Formula  Case  Functional  Remark  avg. bond length (stretching bonds) [Å]  Cartesian interatomic force constant along the bond [eV/Å²]
amorphous SiO2 with 4.1 OH per nm²  band of the O-H stretch of OH bonded to Si (2 modes per cell) at the reacting site before the step O-H* + SiMe3(NC4H8) → O-SiMe2(NC4H8)* + CH4, 1.5 nm² cell  r²SCAN+rVV10  one small patch, and a learned potential made the glass  0.960  50.7